First-principles data

[r2SCAN+SOC] Po (Pm-3m), (001) surface, 9.9 Å film (remark: doubtful): work function = 4.08 eV
[r2SCAN+D3(BJ)] HfSn3S2Se6 (P2/m), P on the S site, 1 in 4: lattice constant a = 6.614 Å, lattice constant b = 3.791 Å, lattice constant c = 12.07 Å, mean distance from the doped site to its 3 nearest neighbours = 2.587 Å, change in volume per atom = -0.558 %
[vdW-DF3-opt2] GaAl3P2As2 (Amm2): volume = 21.9 Å³ per atom
[r2SCAN] Na2ZnPH(100) surface (P2_1/m), 6.0 Å film: electron affinity = 1.00 eV
[r2SCAN] RhNiCu2(010) surface (C2/m), 5.1 Å film: density of states within about 0.2 eV of the Fermi level = 0.947 states/eV per atom, spin polarisation near the Fermi level = -57.86 %, largest spin moment on one atom = 1.004 μB
[MACE-MPA-0+D3(BJ) (machine-learned potential)] CdI2-type calcium iodide, sheet, 4 layers: cleavage energy = 0.19 J/m²
[HSE06+D3(BJ)] Mo3S2Se3Te (Cm) (remark: doubtful: it includes the strain energy of another functional's geometry): energy of formation = -0.75 eV per atom
[HSE06] RbCrSe2 (R3m), neutral Se vacancy defect (site 1 of 2), 28-atom cell: computed gap between filled and empty levels = 0.000 eV, net spin moment of the cell = 23 μB, largest spin moment on one atom = 3.578 μB
[PBEsol+DMFT] L10 NiPt, Cr on the Ni site, 1 in 16: largest lasting moment of a d shell in the paramagnet = 2.655 μB, largest instantaneous moment of a d shell = 3.148 μB
[r2SCAN] Chevrel-phase Mo3S4, In on the Mo site, 1 in 12: substitution energy = 2.22 eV
[r2SCAN+SOC] D024 TiPd3 (P63/mmc), Pb substituting for Ti (site 2 of 2), 1 in 12: density of states within about 0.4 eV of the Fermi level = 0.378 states/eV per atom
[r2SCAN+rVV10] FeAsSe (P21/c), (110) surface, 11.8 Å film: computed band gap = 0.00 eV [measured: bulk FeAsSe (arsenopyrite type, P21/c): band gap = 0.6 eV (ceramic, thermal gap, from data at 600-900 K, resistivity versus temperature)]